Simulation summary

optB88-vdW//rev-vdW-DF2 gives atomic H adsorbed on Ru(0001) precovered with 1.3 cymene per nm² (1.59 nm² cell, cymene: p-cymene) (remark: the same calculation in rev-vdW-DF2 missed its lab check on clean surfaces) an E_f [reference species: H₂(g)] of -0.57 eV.

scalar-relativistic ωB97M-V gives an isolated pair of neutral P and Pd atoms (lowest electronic state found, relative to the separate atoms) (remark: not checked against measurements) an interaction potential at an internuclear distance of 1.2 Å of 36.66 eV, an interaction potential at an internuclear distance of 1.3 Å of 22.03 eV, an interaction potential at an internuclear distance of 1.4 Å of 12.84 eV, an interaction potential at an internuclear distance of 1.5 Å of 6.989 eV, an interaction potential at an internuclear distance of 1.6 Å of 3.257 eV and an interaction potential at an internuclear distance of 1.8 Å of -0.508 eV.

hybrid DFT (HSE06) predicts that a Ga vacancy in β-gallium oxide (space group C2/m, monoclinic) (charge +2, spin 3/2, on the Ga site with 4 O at a mean 1.84 Å, about C1 symmetry, nucleus: Ga with 6 O at 1.92 to 2.09 Å, 2.0 Å from the atom with the most spin) (remark: a lower, rearranged state exists; the state is in doubt; the ground state is unsure; the isotropic part lacks core polarization) has a ⁶⁹Ga principal hyperfine coupling constant (smallest in magnitude) of -25.4 MHz, an intermediate-magnitude principal value of the ⁶⁹Ga hyperfine tensor of -25.5 MHz and a gallium-69 hyperfine parameter along the principal axis of strongest coupling of -26.3 MHz.

r²SCAN ΔSCF on r²SCAN+rVV10 geometries predicts that a Cl atom (bonded to Si; one of 2 alike) of intact adsorbed SiH2Cl2 on Ir(111) with a quarter monolayer of O adsorbed at fcc hollows in a (2×2) pattern (θ = 0.98 nm⁻²) (remark: its lab check passed, but had no case like this; at best metastable, as a reacted form is lower) has a Cl 2p3/2 core-level binding energy relative to E_F (calibrated against one experimental peak) of 199.73 eV.

rev-vdW-DF2 predicts that the band of the O-H stretch of OH bonded to Si (2 modes per cell) at the reacting site before the step Mo(CO)6 → Mo(CO)5* + CO on α-cristobalite SiO₂(101) with a single-silanol density of 4.9 nm⁻² (lateral cell size 1.6 nm²) (remark: not checked against measurements) has an I_IR per cell (E ⊥ surface) of 6.1 km/mol.

ωB97X-D3(BJ) gives gaseous In(dmae) (name: (2-dimethylaminoethoxo)indium) a Hirshfeld partial charge on indium of 0.21 e and a Hirshfeld charge on the 2-dimethylaminoethoxo ligand of -0.22 e.

HSEsol predicts that Hf on In's site next to a vacancy of Ga in InGaZnO4 (space group P2/m) (with its cations ordered, in its lowest form at each charge) (remark: not checked against measurements) has a relaxation volume of the defect with charge -1, electron chemical potential at the VBM of 1.8 Å^3 and a relaxation volume ΔV_rel of the -1 charge state, Fermi energy at the conduction band edge of -1.8 Å^3.

HISS gives interstitial H near the interface of Al2O3 on Si(001) (6.4 Å into the amorphous Al2O3 from interface 2, the lower (001) face of Si against Al2O3, bonded to 1 O at charge +1, bonded to 2 Al at charge -1) (remark: one site in one model; shallow levels aren't counted) an energetically favored charge state with E_F at the VBM of silicon of 1 e and a thermodynamically stable charge state for E_F at the Si CBM of -1 e.

r²SCAN+rVV10 gives TiCl4 adsorbed on hydroxylated monoclinic HfO2(-111), with 2.3 terminal OH and 2.3 bridging OH per nm² (coverage 0.76 per nm², intact) (remark: a bond of the surface opens) a net Bader charge of the adsorbate of -0.35 e and a change in vacuum level on adsorption of 0.46 eV.

RPBE//rev-vdW-DF2 gives the reaction NbF5(g) + 5/3 SiH3CH3(g) → Nb(s) + 5/3 SiF3CH3(g) + 5/2 H2(g) (remark: this method missed its lab check, putting depositions too far uphill) a reaction energy without zero-point or thermal corrections of -1.52 eV, a ΔG at 200 °C with each gas at 1 bar of -2.21 eV, a ΔG at 300 °C with each gas at 1 bar of -2.34 eV and a ΔG at 400 °C with each gas at 1 bar of -2.48 eV.

ωB97X-D3(BJ) predicts that gaseous Ru(OH)3⁻ (singlet, anion of: trihydroxoruthenium) (remark: a ground state's spin is unsure) has a Ru(center)–O(ligand) distance of 1.882 Å and a ∠O–Ru–O of 120 degrees.

r²SCAN+rVV10 predicts that EtI adsorbed on amorphous Al2O3 with 7.2 OH per nm² (adsorbed without dissociation, 0.90/nm²) (remark: one small patch, and a learned potential made the glass; the surface is metastable, as it has a lower form) has a shortest I_ads–Al_surf bond distance of 3.19 Å, a largest adsorption-induced change in I-C bond length of 0.017 Å, a largest Δr(C–C) upon adsorption of -0.002 Å and a largest adsorption-induced change in C-H bond length of 0.002 Å.

DFT (r2SCAN) gives a contact between two (110) faces of MoSi₂ in the C11b structure separated by 7.1 sulfur atoms per square nanometre (stack order bottom → top, close-packed rows ∥) (remark: an idealized interface) an areal Bader charge density of the S of -8.7 e/nm².

detailed balance with unit sticking on r²SCAN+rVV10//rev-vdW-DF2 predicts that CH3F adsorbed on Si-terminated IrSi(011) (axes b < a < c) (remark: the same calculation in rev-vdW-DF2 missed its lab check on binding energies) has a log10(k_des/s⁻¹) at 200 °C of 10.4, a log10(k_des/s⁻¹) at 300 °C of 11.0 and a log10(k_des/s⁻¹) at 400 °C of 11.4.

DD-PBE0 on HSE06 geometries predicts that a complex of Fe at an interstitial site and H at an interstitial site in Si (silicon) (charge 0, spin 3/2, about Cs symmetry, nucleus: Si with 4 Si at 2.34 to 2.42 Å and 1 Fe at 2.49 Å, 2.49 Å from the atom with the most spin) (remark: the isotropic part lacks core polarization) has a ²⁹Si a_iso of 4.14 MHz and a ²⁹Si anisotropic hyperfine parameter b (with A∥ = a + 2b) of 1.27 MHz.

hybrid DFT (HSE06) gives Fe on Ga's site next to a vacancy of N in wurtzite GaN (space group P63mc) (charge +2, spin 2, about Cs symmetry, nucleus: Ga with 4 N at 1.93 to 1.96 Å, 3.21 Å from the atom with the most spin, mean of 2 alike) (remark: the isotropic part lacks core polarization) a ⁶⁹Ga principal hyperfine coupling constant (smallest in magnitude) of 12.4 MHz, an intermediate-magnitude principal value of the ⁶⁹Ga hyperfine tensor of 13.2 MHz and a gallium-69 hyperfine parameter along the principal axis of strongest coupling of 16.7 MHz.

RPBE ΔSCF on r²SCAN+rVV10 geometries gives a surface Rh atom (bonded to H and 9 Rh, and to C of the adsorbate; 0.1 Å above the adsorbate-free surface's top heavy atom) beside reacted AlMe2Cl (split into CH3AlCl (on Rh) and CH3 (on Rh)) on bare Rh(111) (coverage 1.01 per nm²) (remark: its lab check passed, but had no case like this; other products may be lower) a Rh 3d5/2 core-level binding energy relative to E_F (calibrated against one experimental peak) of 307.06 eV and a Rh 3d5/2 binding energy shift relative to the substrate peak of -0.16 eV.

r²SCAN+rVV10 predicts that a 5-atom Re cluster on W(110) (unreacted with the surface) (remark: this method missed its lab check; the program warned about an electronic state) has an energy of the heaped or upright form less the flat-lying form of 1.36 eV.

rev-vdW-DF2//r²SCAN+rVV10 predicts that the reaction Hf* + 4 F* + 3 SiCl4(g) → Hf vacancy + HfFCl3(g) + 3 SiFCl3(g) at a top Hf atom (originally bonded to 6 F) on HfF4(100) (1.52 nm² cell) (remark: r2SCAN+rVV10 missed its lab check on which materials etch) has an energy change of the overall reaction per etched atom of 1.88 eV.

r²SCAN+rVV10 predicts that polar orthorhombic ZrO₂ (space group Pca2₁) (stress-free, single domain, axis 1 the long one and 3 along the polarization as counted from fluorite) (remark: not checked against measurements) has an elastic modulus C11 of 379 GPa, an elastic modulus C22 of 389 GPa, an elastic modulus C33 of 375 GPa, an elastic modulus C23 of 126 GPa, an elastic modulus C13 of 111 GPa and an elastic modulus C12 of 148 GPa.

r²SCAN ΔSCF on r²SCAN+rVV10 geometries gives a Hf atom (bonded to 4 F, and to O of the surface) of intact adsorbed HfF4 on TiN(111) with a mixed O/OH termination (O:OH = 2:1) filling all sites of the next N layer (θ = 1.08 nm⁻²) (remark: its lab check passed, but had no case like this; an idealized termination; its calibration, in a metal, may not carry over; less sure for a transition metal in a compound) a Hf 4f7/2 core-level binding energy relative to E_F (calibrated against one experimental peak) of 17.58 eV.

ωB97M-V//ωB97X-D3(BJ) gives gaseous YF⁻ (anion of: yttrium monofluoride) (remark: more diffuse functions might bind the anion more) a lowest-energy spin multiplicity of 2.

HSE06-D3(BJ)//r²SCAN+rVV10 gives the reaction SiH2Cl2(g) → SiHCl2* + H* (dissociative adsorption; SiHCl2 goes to the Si atom and H to the C atom) at an atom of a step's edge and the lower terrace's nearest (bare Si and bare C) on otherwise hydrogen-covered (0001̄) face of 4H-SiC with bilayer steps (2.62 nm² slab cell) (remark: not checked against measurements) an E_ads of the unreacted molecule (negative = bound) of -0.61 eV and a reaction energy from separated reactants to product of -4.00 eV.

RPBE//r²SCAN+rVV10 gives the reaction Sn(hfac)2* + 2 F* → Sn vacancy + SnF2(hfac)2(g) at a top Sn atom (originally bonded to 5 O and 1 F) on fluorinated rutile SnO₂(110) slab with 9.3 surface F per nm² (lateral cell area of 1.29 nm²) (remark: not checked against measurements; a state may be metastable; crowded by its periodic images; sensitive to the slab's thickness) an E_des of the etch product of -0.15 eV.

LAK on r²SCAN geometries gives a Ga atom (bonded to 4 O at 1.83 to 1.89 Å) in amorphous oxide with a metal composition of In:Ga:Zn = 3:1:2 (pristine, quenched model 1) (remark: such values missed their lab check; a learned potential made the glass) a ⁷¹Ga NMR quadrupolar coupling parameter C_Q of -15.3 MHz.

r²SCAN+rVV10 predicts that polar orthorhombic (Pca21) HfO₂ with In on 6.25% of the cation sites and compensating vacancies on 1.56% of the O sites ((111) film, +2% biaxial strain, Hf₃₀In₂O₆₃ SQS cell, single domain, axis 1 = long axis, axis 3 ∥ P (fluorite reference)) (remark: not checked against measurements) has an effective piezoelectric coefficient d33,f of a clamped film along the film normal of -0.60 pm/V.

ωB97M-V/SMD//B3LYP-D4 gives the first transition state in the aqueous cleavage of the Si-O bond of SiF3-OSi(OH)2F (a cluster model of SiO2) by HF (3 further explicit waters, etchant at 1 mol/L, associative path; at this point: Si-F forms and H transfer) a Wiberg bond index of the Si–O bond to the leaving group of 0.75, an intrinsic atomic orbital (IAO) charge on the Si center of 2.11 e, an IAO partial charge of the leaving oxygen atom of -1.02 e and a WBI of the forming Si–F bond of 0.17.

hybrid DFT (HSE06) gives F at an interstitial site in amorphous In-Ga oxide (In:Ga = 1:2 at. ratio) (site of a twofold-coordinated fluoride anion at charge -1, F–In distances of 2.10 and 2.10 Å, Fermi energy at the conduction band edge, with respect to ½F₂) (remark: a learned potential made the glass; not checked against measurements; one site in one model) a defect formation energy E^f[X^q] for q = -1 of -3.21 eV.

ωB97M-V//ωB97X-D3(BJ) predicts that the gas-phase dissociation AlCl2(OEt)⁺ → AlCl(OEt) + Cl⁺ (remark: not checked against measurements) has a D(0 K) of 8.11 eV.

ωB97M-V/SMD//B3LYP-D4 gives the second transition state in the aqueous cleavage of the Si-H bond of Si(SiH3)3-H (a cluster model of silicon) by HO2⁻ (keeping its O-O bond) (3 further explicit waters, etchant at 1 mol/L, associative path; at this point: Si-H breaks and H transfer) a Wiberg bond index of the Si–H bond to the leaving group of 0.23, an intrinsic atomic orbital (IAO) charge on the Si center of 0.43 e and an IAO partial charge of the leaving hydrogen atom of -0.27 e.

HSE06 on r²SCAN geometries gives an O atom (bonded to 1 In and 3 Zn; 3.38 Å from the defect) at an O vacancy (charge +2; the missing O was bonded to 1 In, 1 Ga and 2 Zn; nearest metals In at 2.2 Å, Zn at 2.6 Å, Zn at 2.8 Å, Ga at 2.9 Å and Zn at 3.0 Å) in amorphous oxide with a metal composition of In:Ga:Zn = 5:1:6 (remark: such values missed their lab check; a learned potential made the glass; the structure isn't a minimum in HSE06) a ¹⁷O QCC (C_Q) of 1.76 MHz.

rev-vdW-DF2//r²SCAN+rVV10 gives the WF₆/InP(110) adsorption system with a bare substrate (adsorbed without dissociation, 0.68/nm²) (remark: the same calculation in r2SCAN+rVV10 missed its lab check) an energy of adsorption, negative when adsorption is favorable of -0.57 eV.